First-principles data

Calculations on PdS2O5 (C2/c) (+2.4% biaxial strain in the (010) plane, other dimensions held) with r2SCAN+rVV10 yield an E_strain of 0.943 meV per atom and an average in-plane stress (tensile positive) of 0.881 GPa.
With HSE06, we obtain for Sr4PdAu3 (Pmm2, orthorhombic) a computed bandgap of 0.00 eV.
With r²SCAN, we obtain for ordered In0.5Al0.5P0.25As0.75 (Cmm2, orthorhombic) (biaxially strained by +1.5% in the (001) plane) a computed direct gap Eg,dir of 1.346 eV.
With rev-vdW-DF2, we obtain for As7PS12 (Pm, monoclinic) a volume per atom of 21.2 Å³/atom.
Calculations on CdZrO3 (R-3, rhombohedral) (at a pressure of 6 GPa) with GGA-PBEsol yield a volume per atom of 12.6 Å³/atom.
Calculations on EuLi4P3 (P4/mmm, tetragonal) with SevenNet-0 (machine-learned potential) yield a lowest zone-center optical phonon frequency (negative if imaginary) of 102.4 cm⁻¹.
With LAK, we obtain for AgRuNi2C (P4/mmm, tetragonal) (remark: doubtful: it includes the strain energy of another functional's geometry) a formation energy of 0.31 eV/atom.
With GGA-PBEsol, we obtain for Ba3GeAlSn2 (Imm2) an electronic DOS in a window of about ±0.2 eV centered on the Fermi energy of 0.507 states/eV per atom, a Voigt–Reuss–Hill shear modulus of 20.53 GPa, a Young's modulus E in the Hill approximation of 51.43 GPa, a Poisson's ratio νH in the Hill approximation of 0.253, a longitudinal sound velocity vl (polycrystalline) of 3.421 km/s and an isotropic aggregate VS of 1.969 km/s.